Simulation summary

one NO molecule on free-standing monolayer h-BN with a ten-atom, two-ring pore whose 8 edge atoms are each terminated by one H (the relaxed defect's two sides differ, and one is called the upper) was studied in r2SCAN+rVV10 (remark: r2SCAN+rVV10 missed its lab check on the few such cases measured), where its ΔETS for permeation (vs. free gas) equals 0.055 eV, its adsorption energy (in its physisorption well on the way out below, negative if bound) equals -0.170 eV, its adsorption energy (in its physisorption well on the upper side on the way in, negative if bound) equals -0.158 eV and its barrier to pass through the sheet from its deepest physisorption well equals 0.225 eV.

Within HSE06, the point defect Rh_Zr in HfZrO₄ [P1̄] (an ordered alloy, with the pure elements as reservoirs) (remark: a hybrid suits this metal reservoir poorly; not checked against measurements) is found to have a defect formation energy at the valence band maximum (q = -3) of 20.05 eV.

Within r2SCAN, polar Pca2₁ Hf₀.₅Zr₀.₅O₂ containing Sr on 3.12% of cation sites together with compensating O-site vacancies on 1.56% of O sites (clamped to the polar phase's (111) plane at -2% biaxial strain, in its own lowest orientation, one quasi-random Zr16Hf15SrO63 cell) (remark: not checked against measurements) is found to have a total energy difference with respect to the Pca2_1 ferroelectric film of 0.0 meV per formula unit.

Ni(tmeda)Cl2 adsorbed on Ni/Si-terminated NiSi(111) precovered with 5.2 CH3 per nm² (1.54 nm² cell, tmeda: tetramethylethylenediamine) was studied in RPBE//rev-vdW-DF2 (remark: the same calculation in rev-vdW-DF2 missed its lab check on clean surfaces; it may split as it lands; may be bound too weakly, as this method favours another spin; it binds differently on the clean surface), where its change in adsorbate binding energy from the clean surface (positive = weakened, negative = strengthened) equals 1.16 eV.

the gas-phase dissociative electron attachment e⁻ + Mn(OH)(acac) → Mn(OH)⁻ + acac (acac: acetylacetonato) was studied in PBE0-D3(BJ)//ωB97X-D3(BJ) (remark: not checked against measurements), where its thermochemical threshold Eth(0 K) equals 3.52 eV.

Within r2SCAN+rVV10, a surface Hf atom (bonded to 6 O, and to N of the adsorbate; 1.9 Å below the adsorbate-free surface's top heavy atom) beside intact adsorbed pyridine on HfO₂(1̄11) (monoclinic, hydroxylated, 2.3 terminal OH + 2.3 bridging OH + 2.3 H₂O per nm²) (coverage 0.76 per nm²) is found to have a length of the shortest hafnium–oxygen bond of 2.05 Å, a longest Hf–O bond of 2.19 Å and a Hf(surface)-N(adsorbate) bond distance of 2.48 Å.

The O recoil in Si₂N₂O (sinoite structure, axes c < b < a, bonded to 2 Si, 200-atom cell at 0 K, kicked about 3° off the line of one of its bonds, towards that neighbour, 3° from pointing at a bonded neighbour, 84° from the c axis, on a line that passes 0.1 Å from the Si atom 1.6 Å ahead, one trajectory after a recoil of 51.4 eV) was studied in PBEsol on r2SCAN geometries (remark: not checked against measurements; the pseudopotentials are a few % off in the closest collision), where its maximum potential energy along the trajectory relative to the perfect crystal equals 37.21 eV.

SiH2(NEt2)2 adsorbed on bare Cu2O(111) (coverage 0.81 per nm², intact) was studied in r2SCAN+rVV10 (remark: at best metastable, as a reacted form is lower in r2SCAN+rVV10), where its distortion energy of the surface on adsorption equals 1.05 eV, its adsorbate distortion energy equals 2.15 eV, its interaction energy of the deformed adsorbate and surface equals -5.10 eV and its nonlocal dispersion contribution to the adsorption energy equals -0.86 eV.

Within DD-r2SCAN, the P_Te-V_Zn associate in ZnTe (in its lowest form at each charge) (remark: the pair may not be bound; not checked against measurements) is found to have a (−/2−) thermodynamic transition level above the valence band edge of 0.57 eV, a shift per unit pressure of the (-1/-2) defect level measured from the valence band edge, ET − EV of -82 meV/GPa and a pressure coefficient of the depth of the (-1/-2) charge transition level below the conduction band edge of 188 meV/GPa.

An O atom (bonded to 2 Ga and 1 Zn; 3.81 Å from the defect) at an O vacancy with one H 4.0 Å away (charge -1; as H on metal; the missing O was bonded to 2 Ga and 2 Zn; the metals nearest to the vacant site are Ga at 1.3 Å, Zn at 1.8 Å, Zn at 2.0 Å, Zn at 3.1 Å and Ga at 3.6 Å) in amorphous In-Ga-Zn oxide (In:Ga:Zn = 1:3:6) was studied in r2SCAN (remark: such values missed their lab check; a learned potential made the glass; metals trap two of the electrons, and in HSE06 such forms are almost never as stable as charge +1; includes a lasting rearrangement of the glass), where its ¹⁷O quadrupole coupling constant (C_Q) equals 4.37 MHz and its asymmetry ηQ of the quadrupole coupling tensor equals 0.84.

Within harmonic transition-state theory on r2SCAN+rVV10//rev-vdW-DF2, the reaction Co(acac)3* → Co(CH3C(O)CHC(CH2)O)(acac)2* + H* on Si-terminated CoSi2(111) precovered with 6.1 Co per nm² (1.49 nm² cell, acac: acetylacetonate) (remark: the same calculation in rev-vdW-DF2 missed its lab check on clean surfaces' barriers; the barrier may be too high, as the path starts above the reactants' lowest state; may include the slab's own magnetism; may be too fast, as any rise to the separated fragments isn't counted) is found to have a log10 of the reactive sticking probability at 300 °C of 0.0.

the elementary step SiH₂I₂* → SiH₂I* + I* on the Si termination of TaSi₂(101̄2) at 9.2 nm⁻² Cl precoverage (1.53 nm² cell) was studied in harmonic transition-state theory on RPBE//rev-vdW-DF2 (remark: the layer has a lower arrangement that the search missed; the barrier may be too high, as the path starts above the reactants' lowest state; the surface itself rearranges; counts from the reactant's rearranged layer; the top may be too high, as its layer is in a higher form than the reactant's; may include a further rebuilding of the surface; the layer is metastable; DFT didn't follow the whole path), where its log10 γ (reaction probability per gas-phase collision with the surface, no blocking by the layer, 300 °C) equals -40.5.

beryllium- and tin-codoped wurtzite GaN, with 25% and 25% of cation sites occupied, respectively (stress-free, one quasi-random Ga24Be12Sn12N48 cell, uniform polarization reversal through the layered hexagonal structure) was studied in PBEsol (remark: the same calculation in r2SCAN+rVV10 missed its lab check; real films switch at far lower fields), where its theoretical intrinsic coercivity from the steepest slope of the polarization-reversal path, forward equals 30.1 MV/cm and its Ec,int from the path's maximum slope, backward direction equals 29.3 MV/cm.

the gas-phase dissociation PtCl2(tmeda)⁻ (in loosely held pieces) → PtCl2⁻ + tmeda (tmeda: tetramethylethylenediamine) was studied in ωB97M-V//ωB97X-D3(BJ) (remark: not checked against measurements), where its dissociation energy D_0 equals 0.39 eV.

Within r2SCAN, vacancy-mediated migration of vanadium in RuSi [Pm3̄m] (on Si's site, paired with a vacancy of Si) (remark: this method missed its lab check; the lone guest isn't fully relaxed) is found to have a diffusion activation energy at constant vacancy concentration of 3.91 eV.

Al on Si's site next to interstitial H in α-quartz SiO2 [P3221] (net spin 1 μB at charge +1 and 0 μB at charge 0) was studied in HSE06 (remark: such values missed their lab check), where its accepting-mode phonon energy ħΩ for charge state +1, along the +1/0 configuration coordinate equals 29 meV, its reorganisation energy λ for q = 0, starting at the q = +1 equilibrium geometry equals 1.24 eV, its Huang–Rhys S of the final charge state 0 after a vertical transition at the geometry of charge state +1 equals 27, its accepting-mode phonon energy ħΩ for charge state 0, along the +1/0 configuration coordinate equals 37 meV and its emission FWHM at 0 K for electron capture in charge state +1 equals 0.67 eV.

Within CCSD(T)//ωB97X-D3(BJ), the gas-phase formation of NbH₃F₂ and HF from NbH₂F₃ and H₂ by protonolysis (remark: the same calculation in ωB97M-V missed its lab check on activation energies; its basis overbinds saddles with such heavy atoms, so the barrier is probably too low) is found to have a 298 K activation enthalpy for the singlet channel measured from the separated-reactant asymptote of 116.6 kJ/mol.

In-site-doped InGaZnO₄ (R3m, Hf/(Hf + In) = 4 at.%, N_Hf = 4.9×10²⁰ cm⁻³) (crystal with Ga and Zn in separate layers, periodic array of neutral dopants, at the undoped r2SCAN lattice, site symmetry 3m, no spin-orbit coupling) was studied in LAK on r2SCAN geometries (remark: not checked against measurements), where its calculated host Eg without dopants equals 1.980 eV.

Within HSE06 on r2SCAN geometries, an O atom (bonded to 2 In and 1 Ga at 1.83 to 2.16 Å) in amorphous In-Ga oxide (In:Ga = 1:1) (defect-free, quenched sample 5) (remark: such values missed their lab check; a learned potential made the glass; the sign means little, as η is near 1) is found to have a ¹⁷O quadrupole coupling constant (C_Q) of 3.83 MHz.

an O vacancy near the interface of SiO₂ on polar GaN surfaces (6.1 Å into the amorphous SiO2 from interface 1, the Ga face, (0001), of GaN against SiO2, total charge 0, reaction: Si-Si + a free H atom → Si• + H-Si, or a bridge of H) was studied in HISS (remark: one path at one site in one model; the start is hardly a minimum; not checked against measurements), where its initial-state energy vs. neutral site plus a gas-phase H atom equals 0.05 eV.

The band of the symmetric C-H stretch of CH3 bonded to O (2 modes per cell) at the reacting site after the step N-H* + SiPh(OMe)3 → N-SiPh(OMe)2* + MeOH on β-Si3N4(0001) with 6.0 NH2 and 6.0 NH per nm² (1.5 nm² cell) was studied in r2SCAN+rVV10 (remark: not checked against measurements; the product may have lower forms), where its per-cell infrared absorption intensity for light polarized normal to the surface equals 34 km/mol.

Within PBEsol, polar orthorhombic (Pca21) HfO2 with Ca on 6.25% of the cation sites and Ta on 12.5% of the cation sites (stress-free, one quasi-random Hf26Ta4Ca2O64 cell, single domain, axis 1 the long one and 3 along the polarization as counted from fluorite) (remark: not checked against measurements) is found to have an e33 of -1.25 C/m2, an e31 of -1.55 C/m2, an e32 of -1.36 C/m2, an e15 of -0.10 C/m2 and an e24 of 1.05 C/m2.

An O atom (neighbours Ga at 1.86 Å (which has 5 O), In at 2.19 Å (6 O), In at 2.23 Å (4 O), In at 2.24 Å (6 O); 3.26 Å from the defect) at an O vacancy holding one H (charge -1; as H on metal; the missing O was bonded to 4 In; nearest metals In at 2.0 Å, In at 2.3 Å, In at 2.3 Å, In at 2.3 Å and In at 3.6 Å) in non-crystalline In-Ga oxide of metal composition In:Ga = 3:1 was studied in LAK ΔSCF on r2SCAN geometries (remark: not checked against measurements; a learned potential made the glass; it may ionize in a larger cell; metals trap two of the electrons, and in HSE06 such forms are almost never as stable as charge +1; without the cell's charged background, about 0.2 eV higher per unit of positive charge), where its O 1s chemical shift in binding energy, referenced to the average of all O sites in the defect-free film equals -0.66 eV.

The reaction WCl4* → WCl3* + Cl* (further dissociation; following WCl5 → WCl4* + Cl*; the grafted W is bonded to four Ir of the surface) on pristine Ir(111) surface (1.02 nm² cell) was studied in RPBE//r2SCAN+rVV10 (remark: not checked against measurements), where its E_rxn equals -0.06 eV and its ΔE to the best-site product found equals -0.05 eV.